AgAl(001) surface (I41/amd), 12.5 Å slab by WC (remark: doubtful: it includes the strain energy of another functional's geometry) -> surface formation energy 1.18 J/m^2
rock-salt tin selenide(001) surface (Fm-3m), 12.0 Å slab by MACE-MPA-0 (machine-learned potential) -> surface formation energy 0.09 J/m^2
η-AuSn4(001) surface (Ccce), 13.3 Å slab by PET-OMAD-S (machine-learned potential) -> surface formation energy 0.57 J/m^2
LiAlO2 (P41212), (001) surface, 9.4 Å film by PBE (remark: doubtful: it includes the strain energy of another functional's geometry) -> surface formation energy 1.61 J/m^2
Y4AgHg2In(11-20) surface (R-3m), 5.2 Å slab by LDA (remark: doubtful: it includes the strain energy of another functional's geometry) -> surface formation energy 1.34 J/m^2
BaH2 (Pnma), (001) surface, 7.8 Å film by PET-OMat-S (machine-learned potential) -> surface formation energy 0.42 J/m^2
Mg3Zn2O5 (C2/m), (100) surface, 12.9 Å film by LDA (remark: doubtful: it includes the strain energy of another functional's geometry) -> surface formation energy 3.21 J/m^2
GeSiO4(001) surface (P21/c), 4.7 Å slab by rigid-ion Morse (force field) -> surface formation energy 1.69 J/m^2
α-LiSiNO(100) surface, 7.9 Å slab by PBEsol (remark: doubtful: it includes the strain energy of another functional's geometry) -> surface formation energy 1.64 J/m^2
CoNiGeSi (Pmm2), (110) surface, 6.7 Å film by PBEsol -> surface formation energy 1.26 J/m^2
SnSiO4(100) surface (P-421m), 9.1 Å slab by PBE -> surface formation energy 0.74 J/m^2
hcp aluminum(11-20) surface (P63/mmc), 21.5 Å slab by EAM (force field) -> surface formation energy 0.98 J/m^2 [experimental value: Al (Fm-3m): mean surface energy 0.98 J/m²]